DFT results

InGaAs2, recoiling In atom, CuAu-ordered zinc blende structure, bonded to 4 As, 144-atom cell at 0 K, kicked about 3° off [001], 50° from pointing at a bonded neighbour, on a line that passes 2.0 Å from the As atom 1.7 Å ahead, one trajectory after a recoil of 18.8 eV by r²SCAN molecular dynamics → number of As lattice sites left unoccupied 0.00, number of Ga lattice sites left unoccupied 0.00, number of In lattice sites left unoccupied 1, final N_int + N_off-site + N_antisite 1, number of atoms relocated to another lattice site of their own species 1, final PKA distance d_final from its starting site 5.7 Å